{"formula": "ZnCl2-adsorbed slab of hydroxylated β-Ga2O3(010) with 5.8 terminal OH and 5.8 bridging OH per nm²", "case": "not dissociated, surface concentration 0.73E14 cm-2", "xc": "r²SCAN+rVV10", "remark": "partly dissociated, with a bond stretched by over 18%", "shortest bond from adsorbate Cl to surface Ga [Å]": 2.48, "shortest bond from adsorbate Zn to surface O [Å]": 2.00, "shortest hydrogen bond (O-H···Cl, from the surface's H to the acceptor) [Å]": 2.30, "largest change in Zn-Cl bond length on adsorption [Å]": 0.461}
{"formula": "HfCl4 adsorbed on GaN(0001), with H on three in four of the top Ga atoms", "case": "not dissociated, surface concentration 0.95E14 cm-2", "xc": "r²SCAN+rVV10", "remark": "the slab has an unscreened polarization field; a bond of the surface opens", "shortest bond from adsorbate Cl to surface Ga [Å]": 2.43, "shortest bond from adsorbate Hf to surface H [Å]": 2.03, "largest change in Hf-Cl bond length on adsorption [Å]": 0.209}